Ba3AsClBr2 (P4/mmm, No. 123)
functional: HSE
average electron effective mass: 0.41 m₀

NaCuCdS2 (P3m1, No. 156), under 6 GPa
functional: r2SCAN+rVV10
average electron effective mass: 0.21 m₀

K2CdSnCl6 (R3, No. 146)
functional: HSE
average electron effective mass: 0.45 m₀

YAlGeO5 (Pbam, No. 55), +3% (010) biaxial strain
functional: r²SCAN
average electron effective mass: 0.45 m₀